1. CO2 [P42/mnm], at 1.5 GPa: r2SCAN+D3(BJ) lattice parameter c 4.542 angstrom, volumetric mass density 1.952 g/cc, mean nearest-neighbor separation 1.159 angstrom; vs measured: CO2 (solid, Pa-3) at ambient pressure: density = 1.53 g/cm³
2. InBi [P4/nmm], -2.4% biaxial strain in the (100) plane: r2SCAN lattice parameter c 5.184 angstrom, volumetric mass density 8.745 g/cc, mean nearest-neighbor separation 3.068 angstrom, shortest bond length from Bi to its first coordination sphere 3.068 angstrom, distance from Bi to its farthest first-shell neighbor 3.095 angstrom, (100) out-of-plane strain 2.363 %; vs measured: unstrained InBi (tetragonal PbO (B10) type, P4/nmm): c = 4.773 Å (X-ray diffraction)